At the DFT (LDA) level, AlB2-type ZrB2 (P6/mmm) shows an electronic density of states near the Fermi level (within about 0.4 eV) of 0.105 states/eV per atom.

At the PET-OMAD-S (machine-learned potential) level, Y2GaTe (R-3m) shows a lowest zone-centre optic mode frequency (negative when imaginary) of 122.5 cm^-1.

According to PET-OMat-S (machine-learned potential), trigonal Mg<sub>2</sub>Cd<sub>2</sub>S<sub>3</sub>Te (P3m1, No. 156) has a bulk modulus B<sub>0</sub> of 46 GPa.

According to DFT-HSE06, Ta substituting for Zr (8-fold site) in Mn5Si3-type Zr5Si3 (P63/mcm) (1 in 20) has an electronic density of states near the Fermi level (within about 0.4 eV) of 0.376 states/eV per atom.

According to r2SCAN+D3(BJ), tetragonal La<sub>2</sub>Pt<sub>3</sub>InSi<sub>4</sub> (P-4m2, No. 115) has an electronic density of states near the Fermi level (within about 0.4 eV) of 0.298 states/eV per atom.

At the DFT-r2SCAN level, a (11-20)-oriented surface of trigonal BaGaSnH (P3m1, No. 156) (11.3-Å-thick slab) shows a distance between the top and bottom atomic planes of the slab of 11.28 Å and a closest atom–atom distance of 1.623 Å.

At the PBEsol+DMFT level, orthorhombic Ru<sub>4</sub>CoNi<sub>2</sub> (Fmm2, No. 42) shows a largest paramagnetic-state d-shell local moment at long times of 0.470 Bohr magnetons, a maximum instantaneous local moment of a d shell of 1.595 Bohr magnetons and a QP mass enhancement of 1.540.

According to DFT (LDA), a (010)-oriented surface of monoclinic Y<sub>5</sub>CS<sub>5</sub> (C2/m, No. 12) (8.1-Å-thick slab) has a work function φ of 3.49 eV.